DFT-r2SCAN predicts that the WNiP2(10-10) surface [P6_3/mmc, #194] (no spin) has a specific surface energy of 1.86 J/m^2.